r²SCAN+rVV10 run on bilayer AuI finished: work of separation = 0.270 J/m², shear stiffness = 14.5 GPa/nm, gap between the layers' outermost nuclei = 2.77 Å
r²SCAN+rVV10 run on P63/mmc Zn(0001) on Fm-3m K2Te(111) (remark: this method failed a lab check: work of separation) finished: work of separation = 0.350 J/m²
r²SCAN+rVV10 with HSE06 band edges run on face-centered cubic Pd(111)/emplectite BiCuS2(001) interface (remark: this method failed a lab check: a barrier's change between two metals on one substrate) finished: electron barrier = 0.394 eV, hole barrier = 0.808 eV
r²SCAN with HSE06 band edges run on HfB2/CdS(0001) Schottky contact (remark: this method failed a lab check: a barrier's change between two contacts on one III–V crystal; this method failed a lab check: a barrier's change between two nitrides or other such compounds on Si or Ge) finished: electron barrier = 0.642 eV, hole barrier = 1.52 eV